Computed values

gaseous Ga(OSiH3), name: (siloxo)gallium; CCSD(T)//ωB97X-D3(BJ) (remark: not checked against measurements); vertical ionization energy: 10.16 eV; adiabatic ionisation energy: 9.72 eV
gaseous BiOF, name: fluorooxobismuth; B2GP-PLYP-D3(BJ)//ωB97X-D3(BJ) (remark: not checked against measurements); vertical ionization energy: 10.58 eV; adiabatic ionisation energy: 10.12 eV; EA_vert: 1.43 eV; adiabatic electron affinity: 1.70 eV; anion vertical electron detachment energy (VEDE): 1.70 eV